The (110) facet of La-Y-Ru-Pd compound LaYRuPd (space group F-43m, cubic) (film thickness 9.9 Å) was studied in vdW-DF3-opt1 (remark: doubtful: it includes the strain energy of another functional's geometry), where its surface energy per unit area equals 1.2 J/m2.
Within hybrid DFT (HSE06), the (100) facet of cesium uranium oxide (Cs2UO4) (space group I4/mmm, tetragonal) (film thickness 8.7 Å) is found to have a surface energy per unit area of 0.4 J/m2.
Within SevenNet-l3i5 (machine-learned potential), the (10-10) facet of Gd-Pd-In compound GdPdIn (space group P-62m, hexagonal) (film thickness 6.6 Å) is found to have a surface energy per unit area of 0.9 J/m2.
Within r²SCAN+D4, the (10-10) facet of Cs-Rb-Au-Bi compound Cs3Rb2AuBi2 (space group R-3m, rhombohedral) (film thickness 5.5 Å) is found to have a surface energy per unit area of 0.3 J/m2.
Within hybrid DFT (HSE06), the (010) facet of yttrium palladium germanide (YPdGe2) (space group P2_1/m, monoclinic) (film thickness 8.5 Å) (remark: doubtful: it includes the strain energy of another functional's geometry) is found to have a surface energy per unit area of 0.9 J/m2.
Within DFT-PBEsol, the (10-11) surface of Sn4SbP2 (space group R-3m) (7.0 Å film) is found to have a surface energy per unit area of 0.6 J/m2.
The (110) facet of Sr-Sn-Bi compound Sr2Sn2Bi (space group Cmmm, orthorhombic) (film thickness 4.4 Å) was studied in hybrid DFT (HSE06) (remark: doubtful: it includes the strain energy of another functional's geometry), where its surface energy per unit area equals 0.6 J/m2.
Within r²SCAN+D3(BJ)-ATM+SOC, the (110) facet of barium scandium copper telluride (BaScCuTe3) (space group P2_1/m, monoclinic) (film thickness 7.6 Å) (remark: doubtful: it includes the strain energy of another functional's geometry) is found to have a surface energy per unit area of 0.5 J/m2.
Within DFT-PBEsol, the (101) facet of silver fluoride (AgF2) (space group I4/mcm, tetragonal) (film thickness 8.6 Å) is found to have a surface energy per unit area of 0.3 J/m2.
The (010) surface of Cd4HgS3Te2 (space group Cm) (8.6 Å film) was studied in SCAN+rVV10 (remark: doubtful: it includes the strain energy of another functional's geometry), where its surface energy per unit area equals 0.4 J/m2.
The (001) facet of zirconium aluminum oxide (Zr3Al2O) (space group P4_132, cubic) (film thickness 3.7 Å) was studied in optPBE-vdW (remark: doubtful: it includes the strain energy of another functional's geometry), where its surface energy per unit area equals 1.9 J/m2.
The (001) facet of Ir-Ni compound Ir2Ni (space group I4/mmm, tetragonal) (film thickness 5.4 Å) was studied in DFT-PBEsol, where its surface energy per unit area equals 3.3 J/m2.